DFT results

HSE06 on r2SCAN geometries run on a-InGaZnO₄, O atom (bonded to 3 In and 1 Zn; 3.41 Å from the defect) at interstitial H (charge -1; as a hydroxyl; nearest metals Zn at 2.6 Å, Zn at 2.7 Å, In at 2.7 Å, Ga at 3.1 Å and Ga at 3.3 Å) (remark: such values missed their lab check; a learned potential made the glass; metals trap two of the electrons, and in HSE06 such forms are almost never as stable as charge +1; includes a lasting rearrangement of the glass) finished: quadrupole coupling C_Q of ¹⁷O = 0.86 MHz
r2SCAN run on amorphous In-Ga-Zn oxide (In:Ga:Zn = 1:1:2), O atom (bonded to 1 In, 2 Ga and 1 Zn; to 2 Ga and 1 Zn without the defect; 3.04 Å from the defect) at an O vacancy (charge 0; the missing O was bonded to 2 In and 2 Zn; nearest metals Zn at 1.7 Å, In at 2.2 Å, In at 2.6 Å, Zn at 3.0 Å and Ga at 3.1 Å) (remark: such values missed their lab check; a learned potential made the glass) finished: quadrupole coupling C_Q of ¹⁷O = 3.52 MHz, field-gradient asymmetry η = 0.58
HSE06 on r2SCAN geometries run on amorphous Ga2O3, O atom (bonded to 3 Ga at 1.84 to 1.97 Å), defect-free, quenched sample 2 (remark: such values missed their lab check; a learned potential made the glass; the sign means little, as η is near 1) finished: quadrupole coupling C_Q of ¹⁷O = 3.82 MHz
HSE06 on r2SCAN geometries run on amorphous phase of In-Ga-Zn-O with 3:1:2 cation stoichiometry, O atom (bonded to 2 In and 1 Zn; to 3 In without the defect; 3.90 Å from the defect) at an O vacancy (charge +2; the missing O was bonded to 2 In and 1 Zn; nearest metals Zn at 2.0 Å, In at 2.3 Å, In at 2.6 Å, Ga at 3.2 Å and Zn at 3.3 Å) (remark: such values missed their lab check; a learned potential made the glass; the sign means little, as η is near 1) finished: quadrupole coupling C_Q of ¹⁷O = -4.37 MHz
HSE06 on r2SCAN geometries run on amorphous In-Ga-O with In:Ga = 3:1, O atom (bonded to 3 In and 1 Ga at 2.07 to 2.26 Å), undefected host, quenched structure no. 2 (remark: such values missed their lab check; a learned potential made the glass) finished: quadrupole coupling C_Q of ¹⁷O = -2.37 MHz
HSE06 on r2SCAN geometries run on amorphous phase of In-Ga-Zn-O with 5:1:6 cation stoichiometry, O atom (neighbours Zn at 1.95 Å (which has 4 O), Zn at 2.03 Å (4 O), Zn at 2.10 Å (4 O), In at 2.12 Å (4 O); 2.12 Å from the defect) at an O vacancy (charge +2; the missing O was bonded to 2 In and 2 Zn; nearest metals Zn at 2.0 Å, Zn at 2.4 Å, In at 2.4 Å, In at 2.7 Å and Zn at 3.0 Å) (remark: such values missed their lab check; a learned potential made the glass) finished: quadrupole coupling C_Q of ¹⁷O = -1.70 MHz, field-gradient asymmetry η = 0.14
r2SCAN run on amorphous In-Ga-Zn oxide (In:Ga:Zn = 1:3:6), O atom (bonded to 1 Ga and 3 Zn at 1.84 to 2.39 Å), defect-free, quenched sample 1 (remark: such values missed their lab check; a learned potential made the glass) finished: quadrupole coupling C_Q of ¹⁷O = 3.47 MHz, field-gradient asymmetry η = 0.70
r2SCAN run on amorphous In-Zn-O with In:Zn = 5:1, O atom (bonded to 3 In; 3.21 Å from the defect) at an O vacancy (charge 0; the missing O was bonded to 3 In; nearest metals In at 1.9 Å, In at 2.5 Å, In at 2.5 Å, In at 3.1 Å and In at 3.3 Å) (remark: such values missed their lab check; a learned potential made the glass; it may ionize in a larger cell) finished: quadrupole coupling C_Q of ¹⁷O = 3.22 MHz, field-gradient asymmetry η = 0.49
r2SCAN run on amorphous phase of In-Ga-Zn-O with 4:1:1 cation stoichiometry, O atom (bonded to 1 In, 1 Ga and 2 Zn; 3.08 Å from the defect) at an O vacancy holding one H (charge -1; as H on metal; the missing O was bonded to 4 In; nearest metals Ga at 1.7 Å, In at 1.7 Å, In at 1.8 Å, In at 3.2 Å and Zn at 3.6 Å) (remark: such values missed their lab check; a learned potential made the glass; it may ionize in a larger cell; metals trap two of the electrons, and in HSE06 such forms are almost never as stable as charge +1) finished: quadrupole coupling C_Q of ¹⁷O = 2.89 MHz, field-gradient asymmetry η = 0.62
r2SCAN run on amorphous In-Ga-Zn oxide (In:Ga:Zn = 2:2:1), O atom (bonded to 1 In and 2 Ga at 1.83 to 2.06 Å), defect-free, quenched sample 4 (remark: such values missed their lab check; a learned potential made the glass) finished: quadrupole coupling C_Q of ¹⁷O = 5.41 MHz, field-gradient asymmetry η = 0.43
r2SCAN run on amorphous In-Zn-O with In:Zn = 1:3, O atom (bonded to 4 Zn at 1.91 to 2.00 Å), undefected host, quenched structure no. 2 (remark: such values missed their lab check; a learned potential made the glass) finished: quadrupole coupling C_Q of ¹⁷O = -1.23 MHz, field-gradient asymmetry η = 0.86
r2SCAN run on amorphous phase of In-Ga-Zn-O with 4:2:3 cation stoichiometry, O atom (bonded to 1 In, 1 Ga and 1 Zn; 3.06 Å from the defect) at interstitial H (charge -1; as H on metal; nearest metals In at 1.9 Å, Ga at 2.0 Å, Ga at 2.1 Å, Ga at 2.8 Å and Zn at 3.4 Å) (remark: such values missed their lab check; a learned potential made the glass; usually not the lowest form at this charge) finished: quadrupole coupling C_Q of ¹⁷O = 4.91 MHz, field-gradient asymmetry η = 0.62